First-principles data

PBEsol predicts that the (1 0 0) monoclinic GeSi3 surface [C2, #5] (slab thickness 10.1 Å, H-passivated) has an ionisation energy of 4.2 eV.

LDA gives a film, in (010) orientation, of YScInN3 (~7 Å thick, indexed on the ordered crystal's axes, outermost Y replaced by Bi) an ionisation energy of 4.0 eV.

revPBE predicts that the (0 1 0) orthorhombic Hf3TiN2 surface [Amm2, #38] (15.0-Å-thick slab) (remark: doubtful: it includes the strain energy of another functional's geometry) has a surface energy of 2.3 J m⁻².

vdW-DF predicts that monoclinic PtMo3Te2Se6 [Pm, #6] has a density of states within about 0.4 eV of the Fermi energy of 0.321 states/eV per atom.

PBEsol gives antimony substituting for cadmium in cubic CdZn3S4 [P-43m, #215] (site fraction 1/4) a lattice parameter along the a axis of 5.514 Å, a ⟨d⟩ from the doped site to its 4 NNs of 2.682 Å and a ΔV/V (per-atom volumes) of 2.059 %.

r2SCAN gives a sheet of WMoS2Te2 a directionally averaged hole effective mass (harmonic mean) of 3.062 m_0.

PBEsol predicts that a neutral scandium self-interstitial in rhombohedral Sc2InAlO6 [R3, #146] (40-atom supercell) has a theoretical largest spacing between adjacent energy levels near the Fermi level of 2.418 eV and a theoretical E_LUMO − E_HOMO of 0.000 eV.

PBE gives lutetium substituting for hafnium in 1T-HfTe2 [P-3m1, #164] (Lu doping level: 25%) a density of states within about 0.4 eV of the Fermi energy of 0.249 states/eV per atom.

PBE predicts that orthorhombic Si2CGe [Pmn2_1, #31] has a lattice parameter along the a axis of 3.341 Å, a cell parameter along the b axis of 6.399 Å and a c-axis length of 5.622 Å.

LDA (VWN) predicts that PbGeSe2 [I41/amd] (remark: doubtful: it includes the strain energy of another functional's geometry) has an energy of mixing ΔE_mix (reference states: PbSe and GeSe, both in space group I4/mmm) of 53.29 meV atom⁻¹.

PBEsol gives a film, in (10-10) orientation, of AuZnGa (~12 Å thick, indexed on the ordered crystal's axes) a density of states within about 0.2 eV of the Fermi energy of 0.366 states/eV per atom.

r2SCAN+D3(BJ) gives a neutral missing antimony atom (site 3 of 3) in monoclinic BiSb3SeTe5 [Cm, #8] (30-atom supercell) a theoretical largest spacing between adjacent energy levels near the Fermi level of 0.675 eV and a theoretical E_LUMO − E_HOMO of 0.000 eV.